At the scalar-relativistic r2SCAN level, the potassium–xenon neutral-atom pair in isolation (lowest electronic state found, relative to the separated-atom limit) (remark: not checked against measurements) shows an E_int at R = 0.6 Å of 1034.1 eV, an E_int at R = 0.7 Å of 626.6 eV, an E_int at R = 0.8 Å of 407.9 eV, an E_int at R = 0.9 Å of 277.8 eV, an E_int at R = 1 Å of 194.9 eV and an E_int at R = 1.1 Å of 137.6 eV.
According to scalar-relativistic PBE0, an isolated pair of neutral Be and Sb atoms (lowest electronic state found, relative to the separate atoms) (remark: not checked against measurements) has an E_int at R = 1.5 Å of 6.098 eV, an E_int at R = 1.6 Å of 3.530 eV, an E_int at R = 1.8 Å of 0.568 eV, an E_int at R = 2 Å of -0.607 eV and an E_int at R = 2.2 Å of -1.034 eV.